Calculated properties

## Au2V3 (space group I4/mmm), manganese dissolved at low concentration
r²SCAN results
remark: it replaces Au; with a chemical potential of -0.21 eV for the replaced atom
heat of solution ΔH_sol from the pure element: 0.02 eV

## GeMn2 (space group P6_3/mmc), titanium dissolved at low concentration
r²SCAN results
remark: it replaces Mn; with a chemical potential of -0.09 eV for the replaced atom
heat of solution ΔH_sol from the pure element: -0.89 eV

## fcc elemental silver, silicon dissolved at low concentration
r²SCAN results
remark: it replaces Ag
heat of solution ΔH_sol from the pure element: 0.83 eV
ΔH_soln (at solute saturation): 0.83 eV
volume change of the host lattice: -2.7 Å³ per solute atom
maximum binding energy between the solute and a neighbouring vacancy: 0.11 eV

## ZrSn2 (space group Fddd), dilute Ba solute
r²SCAN results
remark: it replaces Zr; with a chemical potential of -1.31 eV for the replaced atom
heat of solution ΔH_sol from the pure element: 1.37 eV